Computed values

- MgPt2Ga [P63/mmc], (11-20) surface, 10.6 Å film: r2SCAN+SOC (remark: doubtful: it includes the strain energy of another functional's geometry) surface energy 1.36 J/m2
- Zr4Sb2AsP [P-3m1], (11-20) surface, 3.8 Å film: HSE06 (remark: doubtful: it includes the strain energy of another functional's geometry) surface energy 1.17 J/m2
- TiMnSb [#129], (001) face, film thickness 18.1 Å: r²SCAN surface energy 0.62 J/m2
- Si3CSn2 [Cm], (010) surface, 5.8 Å film: r2SCAN+SOC surface energy 1.13 J/m2
- Ta2Si [#62], (100) face, film thickness 6.7 Å: MS-PBEl (remark: doubtful: it includes the strain energy of another functional's geometry) surface energy 3.25 J/m2
- Zr3Ir2AuAl3 [#189], (10-10) face, film thickness 18.9 Å: BEEF-vdW (remark: doubtful: it includes the strain energy of another functional's geometry) surface energy 2.11 J/m2
- ordered Mg0.25Cd0.5Zn0.25S [#160], (11-20) face, film thickness 4.0 Å: HISS (remark: doubtful: it includes the strain energy of another functional's geometry) surface energy 0.39 J/m2
- SrLa3Zn2 [#123], (101) face, film thickness 14.5 Å: HSEsol (remark: doubtful: it includes the strain energy of another functional's geometry) surface energy 0.85 J/m2
- Zr8Au [#139], (100) face, film thickness 9.6 Å: PET-OMAD-S (machine-learned potential) surface energy 1.83 J/m2
- CuHgSI [#33], (010) face, film thickness 12.5 Å: PET-OMat-S (machine-learned potential) surface energy 0.18 J/m2
- Hf5VRu4 [P4/mmm], (110) surface, 4.5 Å film: PET-OMat-S (machine-learned potential) (remark: not the ground state) surface energy 1.89 J/m2
- rhombohedral BaBiO3 [R-3], (11-20) surface, 6.2 Å film: r²SCAN surface energy 0.70 J/m2
- LaZrAs [P4/nmm], (100) surface, 10.4 Å film: HSE06 (remark: doubtful: it includes the strain energy of another functional's geometry) surface energy 1.31 J/m2
- MgAgCl3 [#148], (11-20) face, film thickness 13.0 Å: PBEsol surface energy 0.23 J/m2
- BaAgInP2 [#12], (001) face, film thickness 9.1 Å: r2SCAN+D4 surface energy 0.42 J/m2
- Mg2Ag3In [#164], (10-10) face, film thickness 8.1 Å: HSE06 (remark: doubtful: it includes the strain energy of another functional's geometry) surface energy 0.83 J/m2